Compound & Symmetry & Method & Result \\
\hline
AuIn5Se8 & C2 & r2SCAN+rVV10 shifted to the HSE06 gap & refractive index n (λ → ∞) 2.84; clamped-ion dielectric permittivity ε(∞) 8.06; n at 589 nm 3.15; long-wavelength Δn 0.083; 589 nm birefringence 0.083; threshold energy for direct absorption of 1 per micrometer 0.86 eV \\
triclinic (NH$_{4}$)$_{2}$Zn$_{5}$(HPO$_{3}$)$_{6}$·4H$_{2}$O & P$\bar{1}$, #2 & r2SCAN+rVV10 & minimum hydrogen–oxygen bond distance d$_{min}$ 0.97 Å; minimum nitrogen–hydrogen bond distance d$_{min}$ 1.03 Å; minimum hydrogen–phosphorus bond distance d$_{min}$ 1.39 Å; minimum phosphorus–oxygen bond distance d$_{min}$ 1.52 Å; minimum zinc–oxygen bond distance d$_{min}$ 1.91 Å \\
cubic AlTi$_{4}$S$_{8}$ & F$\bar{4}$3m, #216 & r2SCAN meta-GGA & Drude plasma frequency 0.85 eV; Fermi velocity v$_{F}$ (rms) 1.75 ×10⁵ m/s; figure of merit ρ$_{0λ}$ 123 ×10⁻¹⁶ Ω m² \\
tetragonal La$_{2}$ScSn$_{2}$ & P4/mbm, #127 & r2SCAN meta-GGA & site-averaged Sc spin moment (incl. induced contributions) 0.54 μB \\
monoclinic SrUO$_{2}$(TeO$_{3}$)$_{2}$ & C2/m, #12 & r2SCAN+rVV10 shifted to the HSE06 gap & refractive index at 589 nm for light polarized at 52° to a 1.90; real part of the refractive index for E ∥ b at 589 nm 1.99; refractive index at 589 nm at 31° to the c axis 2.08 \\
orthorhombic Y$_{3}$Ir$_{2}$Zn$_{9}$ & Immm, #71 & r2SCAN meta-GGA & C44 30.6 GPa; C55 62.4 GPa; C66 54.0 GPa \\
triclinic CsTl$_{2}$(CO$_{3}$)$_{2}$ & P$\bar{1}$, #2 & r2SCAN meta-GGA & N(E$_{F}$) 0.14 per eV per atom \\
orthorhombic Ag$_{2}$GeTe$_{3}$ & Imm2, #44 & r2SCAN+rVV10 & minimum germanium–tellurium bond distance d$_{min}$ 2.57 Å; minimum silver–tellurium bond distance d$_{min}$ 2.73 Å \\